Computed values

compound	case	functional	remark	lower limit of log₁₀[r_uptake(bare Si)/r_uptake(Si₂N₂O)] at 500 °C	lower limit of log₁₀[r_uptake(bare Si)/r_uptake(Si₂N₂O)] at 600 °C	upper bound of log₁₀ of the uptake rate on bare silicon relative to Si₂N₂O at 500 °C	upper bound of log₁₀ of the uptake rate on bare silicon relative to Si₂N₂O at 600 °C
bare Si(100), with buckled dimers (p(2×2)) versus amorphous Si2N2O with 1.7 NH2, 3.4 OH and 3.4 NH per nm²	initial uptake of Si2H6 with no inhibitor, precursor at 10 Pa	transition-state theory on r2SCAN+rVV10 (no better than guessing on published processes)	this method missed its lab check on sticking probabilities; first steps on ideal surfaces, not a film's selectivity; one patch of a glass that a learned potential made; the limits are for a further step that takes 1 s or no time; the slab has a lower form; this approach missed its lab check on selectivity	7.2	5.6	8.5	7.4